Computed values

optB88-vdW//r²SCAN+rVV10 run on bare NiAl(110), reaction MoCl5 → MoCl4* + Cl* at a full inhibitor layer of aniline (bound by aniline → C6H6N* + ½ H2; 4.3 per nm²), 0.92 nm² cell (remark: not checked against measurements; the inhibitors move aside, over an unknown barrier) finished: reaction energy with the products still adsorbed, referenced to the separated reactants = -0.61 eV
r²SCAN+rVV10//rev-vdW-DF2 run on dissociation of adsorbed SiCl3OH into SiCl2OH* and Cl* on Si-terminated t-WSi2(112) (tetragonal) (remark: not checked against measurements) finished: ΔE_rxn (species adsorbed separately) = -1.44 eV
RPBE//rev-vdW-DF2 run on the reaction Al(CH3)3F* → Al(CH3)3* + F* on Al-terminated Al3Ta(110) (remark: this method puts whole depositions too far uphill) finished: ΔE_rxn (species adsorbed separately) = 0.19 eV
RPBE//rev-vdW-DF2 run on SiH2I_ads → SiHI_ads + H_ads on silicon-terminated NiSi2(111) (remark: not checked against measurements) finished: ΔE_rxn (species adsorbed separately) = 0.12 eV
optB88-vdW//rev-vdW-DF2 run on *AlHCl → *AlH + *Cl over W(110) (remark: this method puts whole depositions too far uphill) finished: ΔE_rxn (species adsorbed separately) = 0.11 eV
rev-vdW-DF2//r²SCAN+rVV10 run on clean IrO2(110), etch step *Ir + *OH + HCl(g) → *Ir-Cl + H2O(g) (HCl turning OH into H2O; once the site has reacted with 1 HCl), 1.20 nm² supercell (remark: not checked against measurements) finished: most favorable ΔEr among the sites examined, with reactants and products both at infinite separation = -0.22 eV, energy of reaction from the isolated reactants to the adsorbed products, without desorption = -1.59 eV
optB88-vdW//rev-vdW-DF2 run on the reaction SiH3SiHSiH3* → SiH3SiH* + SiH3* on Si-terminated tetragonal MoSi2(112) (remark: not checked against measurements) finished: ΔE_rxn (species adsorbed separately) = -0.41 eV
r²SCAN+rVV10 run on α-cristobalite SiO2(101) with a single-silanol density of 4.9 × 10^14 cm⁻², etch step (*CH2)(*O)2SiF + H(g) → (*O)2SiF• + *CH3 (H• breaking the Si-C back bond, from the C side; CH2 in place of one of the site's O neighbours), 1.63 nm² supercell (remark: not checked against measurements; the product probably lies well above its usual form) finished: reaction energy from the separated reactants to the product = 0.03 eV
r²SCAN+rVV10 run on HfSiO4 in non-crystalline form, reaction Si-O + H2O → Si-OH + H-O of one molecule with one Si-O bond, attack on Si bonded to 4 O, cleaving one 1.68 Å bond to O that bridges 2 Si at 130°, site chosen for low product energy (remark: this method missed its lab check on reaction energies; a learned potential made the glass; other bonds change too; the search is unsure in glasses with a metal) finished: ΔrE relative to the infinitely separated molecule and glass, negative if exoergic = -1.01 eV
optB88-vdW//rev-vdW-DF2 run on loss of one H atom from adsorbed CHOH to the Al/Co-terminated CoAl(110) surface, leaving HCO* and H* (remark: not checked against measurements) finished: ΔE_rxn (species adsorbed separately) = -1.10 eV
rev-vdW-DF2//r²SCAN+rVV10 run on clean (111) facet of Cu, reaction HfCpCl3 → Hf(C5H5)Cl2* + Cl* (HfCpCl3 = trichloro(cyclopentadienyl)hafnium) at a full inhibitor layer of acetylacetone (enol) (bound by Hacac → C5H7O2* + ½ H2; 2.7 per nm²), surface cell area 1.48 nm² (remark: not checked against measurements; the inhibitors move aside, over an unknown barrier) finished: reaction energy with the products still adsorbed, referenced to the separated reactants = 0.09 eV
r²SCAN+rVV10//rev-vdW-DF2 run on the reaction N2H4* + Cl* → NH2NH* + HCl* on Ru(0001) precovered with 6.9 Cl per nm², 1.02 nm² cell (remark: not checked against measurements; an adsorbed state may be short-lived) finished: ΔE_rxn (species adsorbed separately) = 1.27 eV
optB88-vdW//rev-vdW-DF2 run on surface reaction CH2CNCH(ads) + O(ads) → CHCNCH(ads) + OH(ads) on Ir(111) (remark: not checked against measurements) finished: ΔE_rxn (species adsorbed separately) = 0.08 eV
rev-vdW-DF2 run on Al(CH3CH(CH2)CH3)2(MeC(NMe)2)* dissociation to Al(CH3CH(CH2)CH3)(MeC(NMe)2)* + CH3CH(CH2)CH3* on Al/Sc-terminated Al3Sc(111), Me-amd: N,N'-dimethylacetamidinate (remark: this method puts whole depositions too far uphill) finished: ΔE_rxn (species adsorbed separately) = -0.35 eV
ωB97M-V//r²SCAN+rVV10 run on amorphous Si3N4 with 4.3 NH2 and 4.3 NH per nm², reaction [C4H10O3Si]H* + HfCp(NMe2)3 → [C4H10O3Si]Hf(C5H5)(NMe2)2* + HNMe2 (HfCp(NMe2)3 = (cyclopentadienyl)tris(dimethylamido)hafnium) at a full inhibitor layer of butyltrihydroxysilane (bound by Si(nBu)(OH)3 + NH2* → SiC4H11O3* + NH3; 3.4 per nm²), 1.16 nm² cell (remark: not checked against measurements; its edge-sharing tetrahedra may be unusually reactive; one patch of a glass that a learned potential made; the slab has a lower form) finished: reaction energy with the products still adsorbed, referenced to the separated reactants = -1.00 eV
r²SCAN+rVV10 run on hydrogenated amorphous silicon carbonitride (SiCN:H) with 21% H (modelled as Si46N32C26H28), reaction Si-C + HF → Si-F + H-C of one molecule with one Si-C bond, at one 1.88 Å bond picked as typical, with the attacked Si bonded to 4 C, and the leaving C to 1 H and 3 Si at angles of 92°, 113° and 137° to the bond (remark: this method missed its lab check on reaction energies; the glass is a bond-switching model; this glass's gap and easiest reactions may be those of defects) finished: ΔrE relative to the infinitely separated molecule and glass, negative if exoergic = 0.22 eV
RPBE//rev-vdW-DF2 run on *COOH → *COH + *O over Rh(211) (remark: not checked against measurements) finished: ΔE_rxn (species adsorbed separately) = 0.18 eV
RPBE//rev-vdW-DF2 run on the reaction AlF* + H* → Al* + HF* on Al-terminated γ-TiAl(110) (remark: this method puts whole depositions too far uphill) finished: ΔE_rxn (species adsorbed separately) = 2.39 eV
RPBE//r²SCAN+rVV10 run on clean GaAs(001)-β2(2×4), reaction AsH3(g) → AsH2* + H* (dissociative adsorption) at the two atoms of one dimer (bare As and bare As), the dimer is a top one, 2.55 nm² cell (remark: not checked against measurements) finished: reaction energy relative to the separated reactants = 1.50 eV
r²SCAN+rVV10 run on clean (110) facet of Mo, reaction Mo(PhEt)2 → C16H19Mo* + H* (by C-H scission; Mo(PhEt)2 = bis(ethylbenzene)molybdenum), surface cell area 1.12 nm² (remark: not checked against measurements; a structure isn't fully relaxed) finished: reaction energy with the products still adsorbed and the surface annealed, referenced to the separated reactants = -5.02 eV
optB88-vdW//rev-vdW-DF2 run on reaction CH3CH2CH2CH* → CH3CH2CH2C* + H* on Si-terminated ZrSi2(021) (axes c < a < b) (remark: not checked against measurements) finished: ΔE_rxn (species adsorbed separately) = -0.23 eV
RPBE//rev-vdW-DF2 run on the reaction CH3C(CH)CH* → CH3CCH* + CH* on Al/Ir-terminated IrAl(110) (remark: not checked against measurements) finished: ΔE_rxn (species adsorbed separately) = 0.28 eV
optB88-vdW//r²SCAN+rVV10 run on clean TiN(100), reaction MoO2Cl2 → MoO2Cl* + Cl* at a full inhibitor layer of benzenethiol (bound by PhSH → C6H5S* + ½ H2; 2.8 per nm²), surface cell area 1.78 nm² (remark: not checked against measurements; the inhibitors move aside, over an unknown barrier) finished: reaction energy with the products still adsorbed, referenced to the separated reactants = -2.38 eV
RPBE//rev-vdW-DF2 run on the reaction HCO* → CH* + O* on Si-terminated NbSi2(10-12) (remark: not checked against measurements; the surface itself rearranges) finished: ΔE_rxn (species adsorbed separately) = -1.78 eV